According to r2SCAN+rVV10, the reaction C5H5* → C5H4* + H* (ligand's decomposition on a metal; following CpH → C5H5* + H) on bare Cu(111) (0.88 nm² cell) has a TS bond length of the C–H bond that is cleaved of 1.77 angstrom and a lower limit of the transition-state imaginary frequency of 1114 cm-1.